DFT-r2SCAN run on Sc₂MgNi in #216 finished: ρ = 3.99 g/cm^3, E_hull (compound itself excluded from the hull) = 259 meV per atom, E_coh = 3.62 eV per atom
Boltzmann equation in PET-MAD, on a structure that the potential relaxed and DFT didn't run on La₂O₂Se in #164, temperature: 300, grain: 50 finished: mean LTC in 50 nm grains at 300 K from Boltzmann transport calculations using a machine-learned force field = 4.56 W/(m K)
DFT-r2SCAN run on BaZnI₄ in #14 finished: formation energy per atom = -1.4 eV per atom
r2SCAN, harmonic run on Ti₂Ag₅B₂ in #164, element: Ag finished: single-axis r.m.s. atomic displacement √⟨u²⟩ of Ag at T = 298 K (r2SCAN meta-GGA) = 0.101 Å
DFT-r2SCAN run on Ga4Zr3O12 in C2/m, (001) surface finished: γ_surf = 1.0 J/m2
DFT-HSE06 run on HgNbHSe₂ in #187 finished: calculated minimum direct energy gap = 1.36 eV
Boltzmann equation in r2SCAN+U, with Mn's mass set to 24.3 run on Mg₃MnO₄ in #166, temperature: 300, mass of: Mn, mass: 24.3 (remark: without scattering by spins) finished: κl,avg (300 K, BTE, r2SCAN+U, mass of one element modified) = 28.72 W/(m K), lattice thermal conductivity along the most conductive direction at 300 K from the Boltzmann transport equation (r2SCAN+U, atomic mass of one element changed) = 29.44 W/(m K), κ_lat along the lowest-conductivity axis (T = 300 K, BTE, r²SCAN+U, mass of one atomic species changed) = 27.27 W/(m K), ratio of κph in the most conductive direction to that in the least conductive at 300 K with one element assigned a different mass (BTE, r2SCAN with Hubbard U) = 1.08, directionally averaged lattice thermal conductivity of the isotopically pure crystal at 300 K from the Boltzmann transport equation using r²SCAN+U, with an altered atomic mass for one element = 30.45 W/(m K), a-axis lattice thermal conductivity at 300 K (BTE, r2SCAN+U, atomic mass of one element modified) = 29.44 W/(m K)
r2SCAN+rVV10 run on Cd₂ZnBe₇Te₁₀ in #5 finished: lattice contribution to the thermal conductivity at 300 K, maximized over direction (Boltzmann equation, r2SCAN functional) = 9.41 W/(m K)
HSE06+D3 run on AlSbSiO5 in C2/c finished: calculated electronic band gap = 3.3 eV
r2SCAN+rVV10 run on CoZnGa2 in I4/mmm, no spin finished: average volume per atom = 13 Å³ per atom
DFT-r2SCAN run on InSb2S4I in C2/m finished: ion-clamped dielectric constant = 10.02
DFT-HSE06 run on BaSrMg2Zn2P4 in P21/m finished: calculated electronic band gap = 1.5 eV
r2SCAN+rVV10 run on alpha-MnTe in P63/mmc, (10-10) surface finished: γ_surf = 0.6 J/m2
DFT-HSE06 run on Be2Si5N8 in Pmn21 finished: calculated electronic band gap = 5.9 eV
DFT-r2SCAN run on KGa(CN₂)₂ in #140 finished: average volume per atom = 15 Å³ per atom
linear response in r2SCAN run on ordered YSe₀.₇₅S₀.₂₅ in #65 finished: electron-phonon coupling constant λ = 0.50
DFT-r2SCAN run on Y₃SnSe₂ in #164 finished: intermediate-to-maximum principal plasma frequency ratio = 1, fraction of incident solar radiation absorbed by a flat surface = 57 %, visible light transmittance of a film 200 nm thick = 0.00 %, plasmonic quality factor −ε1/ε2 at 555 nm = 0.00, optical reflectance for 555 nm light = 34 %, ΔR between polarizations at 555 nm = 5 points
DFT-r2SCAN run on Ge₂ON₂ in #38 finished: shear modulus = 49 GPa, Young's modulus (Y) = 129 GPa
DFT-r2SCAN run on Ac₂Te₃S₂ in #5 finished: formation energy per atom = -1.6 eV per atom
DFT-HSE06 run on Sr₃TeO₆ in #88 finished: calculated electronic band gap = 5.2 eV
r2SCAN+rVV10 run on SrPbAlGeO6 in F-43m (remark: the magnetic order is undecided) finished: site magnetic moment (max.) = 0.07 Bohr magnetons, magnetic polarization J = 0.05 T, abs((N_↑ − N_↓)/(N_↑ + N_↓)) at EF = 33 %
DFT-r2SCAN run on Bi₁₂WMo₃Te₂O₃₆ in #1 finished: ρ = 8.60 g/cm^3, E_hull (compound itself excluded from the hull) = 18 meV per atom
Meep, on r2SCAN run on ordered MoGe₀.₅Si₀.₅ in #187 finished: contrast for dense lines and spaces on the mask = 96.7 %, mask-induced best-focus difference between two pitches = 5.2 nm
r2SCAN+rVV10 run on BeSiSb₂ in #122, (110) surface plane finished: γ_surf = 1.0 J/m2
anisotropic Eliashberg theory in r2SCAN run on BaRuGe₃ in #107, spin-orbit: if heavy finished: anisotropic Migdal–Eliashberg critical temperature Tc (r²SCAN, SOC-corrected where applicable) = 3.0 K
DFT-PBEsol run on TaO in #221, (111) surface plane finished: γ_surf = 2.4 J/m2
r2SCAN+rVV10 run on ordered Ba₀.₂₅Ca₀.₇₅Se in #166 finished: formation energy per atom = -2.3 eV per atom
r2SCAN+U run on LiLuMo₃O₈ in #186 finished: formation energy per atom = -2.3 eV per atom
DFT-r2SCAN run on CdTa₂N₄ in #227 finished: formation energy per atom = -0.9 eV per atom
r2SCAN+U run on CuPdO₃ in #12 finished: formation energy per atom = -0.7 eV per atom
DFT-r2SCAN run on Ga₂OF₄ in #14 finished: net magnetic moment μ = 0.0 Bohr magnetons per atom
DFT-r2SCAN run on NdLuSc₂O₆ in #73 finished: ρ = 6.12 g/cm^3, E_hull (compound itself excluded from the hull) = 91 meV per atom